rev-vdW-DF2 gives CuGe₂O₅Ti (No. 156) (remark: doubtful) an average DOS within approximately ±0.2 eV of the Fermi level of 0.295 states/eV per atom.
GGA-PBEsol predicts that Pb₂Se₃Sn (No. 164) (cell parameters taken from Pb₂SnS₃) (remark: doubtful) has an elastic stiffness constant C44 of 72.61 GPa, a VRH Poisson's ratio of 0.306, a longitudinal sound speed in the polycrystalline material of 3.945 km/s, a polycrystalline transverse sound velocity of 2.084 km/s and a ΘD (elastic) of 237.3 K.
MACE-MPA-0 (machine-learned potential) gives L21 InMnNi₂ a bulk modulus B of 128 GPa.
MS2 gives an ultrathin sheet of ReS₃SeW an average DOS within approximately ±0.2 eV of the Fermi level of 0.507 states/eV per atom.
GGA-PBE gives ZrTa2N3 (C2/m) (+1.5% uniaxial strain along [001], other dimensions held) a mean nearest-neighbor separation of 2.208 Å, a shortest Ta nearest-neighbour distance of 2.164 Å and a distance from Ta to its farthest first-shell neighbor of 2.257 Å.
rev-vdW-DF2 gives S₂Se₂TiW (No. 156) a formation energy of -0.89 eV per atom.
r²SCAN gives Ga₄S₃Te₃ (No. 71) (under 1 GPa) a unit-cell parameter a of 3.786 Å, a cell length b of 5.626 Å, a unit cell dimension c of 20.55 Å, a ρ_calc of 5.750 g/cm3, a mean nearest-neighbor separation of 2.618 Å and a shortest S nearest-neighbour distance of 2.407 Å.
r²SCAN+rVV10 gives SbBN2 (P-3m1) a cell volume per atom of 14.0 A^3/atom.
GGA-PBE predicts that L12 LaSn3 (Pm-3m) has a ρ_calc of 7.366 g/cm3, a mean nearest-neighbor separation of 3.404 Å, a unit-cell parameter a of 4.815 Å and an average nearest-neighbor distance at the 12-coordinate Sn site of 3.404 Å. In experiments on LaSn3 (Pm-3m), a = 4.782 Å (ordered Cu3Au type).
PET-OMAD-S (machine-learned potential) predicts that N₂NbTa (No. 38) (Amm2 configuration, 42% heteroatomic pairs) has an E_rel (reference: Amm2 ordering, 58% unlike pairs) of 0.098 meV/atom.
GGA-PBEsol predicts that CrMo₂N₆Ti₃ (No. 174) (+1.5% biaxial strain parallel to (0001)) has an out-of-plane strain normal to (0001) of -0.662 %.
PET-OMat-S (machine-learned potential) gives W2MoSi6 (C222) a lowest zone-centre optic mode frequency (negative when imaginary) of 141.8 1/cm.